Calculated properties

Compound & Space group & Method & Remark & net spin moment [μB/atom] \\
\hline
chalcopyrite AgInTe2 & - & HSE06+D3 & - & 0.00 \\
Ni4Cu5 & I4/mmm & r2SCAN & - & 0.00 \\
ordered InSb0.5P0.5 & I-42d & HSE06+D3 & - & 0.00 \\
V6NiSi (vanadium nickel silicide) & Pm-3 & r2SCAN & - & 0.35 \\
Ba24Ge7ReO40 & I-4m2 & r2SCANh & the magnetic order is undecided & 0.04 \\
Ag2In2SeS3 & C2 & r2SCAN+rVV10 & - & 0.00 \\
Ti5In2 intermetallic & C2/m & r2SCAN & - & 0.00 \\
Ti6O7 & C2/m & r2SCAN & - & 0.00 \\
Rh4Pt5 intermetallic & I4/mmm & r2SCAN & - & 0.54 \\
SrPtGa intermetallic & Pnma & r2SCAN & - & 0.00 \\
V6SiC4 & P63/mmc & r2SCAN & - & 0.00 \\
La8LuSc7O24 (lanthanum lutetium scandium oxide) & P-1 & HSE06 & - & 0.00 \\
CuIr2O6 & P321 & r2SCAN & - & 0.26 \\
Ti4AgN2 (titanium silver nitride) & Cmcm & r2SCAN & - & 0.00 \\
LaPN2 & C2/c & r2SCAN & - & 0.00 \\
K24Ag7SbF48 & P-1 & r2SCAN & the magnetic order is undecided & 0.12 \\
iseite (Mn2Mo3O8) & - & r2SCAN+U & - & 0.00 \\
Mg12Cd4Te15Se & R3m & HSEsol & - & 0.00 \\
filled skutterudite BaOs4Sb12 & - & r2SCAN & - & 0.00 \\
Co3Pt4 intermetallic & I4/mmm & r2SCAN & - & 1.05 \\
Sc23Al40AsO96 & C222 & r2SCAN & - & 0.00 \\
MnIn8V7O32 (manganese indium vanadium oxide) & Fmm2 & r2SCAN & the magnetic order is undecided & 0.04 \\
Ir2GaSn2 intermetallic & P6_3/mmc & r2SCAN & - & 0.00 \\
Sc2TeSe2 & Fddd & HSE06 & - & 0.00 \\